compound; case; theory; remark; result
Al0.25Ga0.75As coherently grown on (001)-oriented GaAs; "Al atom (bonded to 1 Ga at 2.41 Å and 3 As at 2.46 Å; bonded to the added Ga; 3.5 Å into the Al0.25Ga0.75As from the interface) at Ga on As's site (charge -1; spin moment 1 μB; 4.9 Å into the Al0.25Ga0.75As from the interface) in a stack"; r2SCAN ΔSCF on HSE06 geometries; "atoms' shifts narrowly missed their lab check; one small model of the interface; the alloy is an ordered stand-in; the mean of any spin-split line; not converged with the cell's size; the frozen core made Al's shifts 12% off in test molecules"; core-level Al 2p binding-energy shift (relative to the mean line inside the Al0.25Ga0.75As without the defect) -1.06 eV
slab of Al0.25Ga0.75N with Si3N4-covered polar faces; "Al atom (bonded to 3 N at 1.80 to 2.06 Å and 1 Si at 2.55 Å; 2.7 Å from the defect's centre; 0.6 Å into the Al0.25Ga0.75N from the interface at the N face (000-1) of Al0.25Ga0.75N) at an N vacancy (charge -1; 3.3 Å into the Al0.25Ga0.75N from the interface at the N face (000-1) of Al0.25Ga0.75N) in a stack"; r2SCAN ΔSCF on HSE06 geometries; "atoms' shifts narrowly missed their lab check; one small model of the interface; the frozen core made Al's shifts 12% off in test molecules"; core-level Al 2p binding-energy shift (relative to the mean line inside the Al0.25Ga0.75N without the defect) -1.01 eV